Calculated properties

With LAK on r2SCAN geometries, we obtain for an O atom (bonded to 2 In and 2 Zn; 2.98 Å from the defect) at an O vacancy holding two H (charge 0; as two H on metals; the missing O was bonded to 2 In, 1 Ga and 1 Zn; nearest metals Zn at 2.0 Å, Ga at 2.4 Å, In at 2.5 Å, In at 2.5 Å and Ga at 3.3 Å) in amorphous InGaZnO4 of low density (4.75 g/cm³) (remark: such values missed their lab check; a learned potential made the glass) a C_Q(¹⁷O) of 2.81 MHz.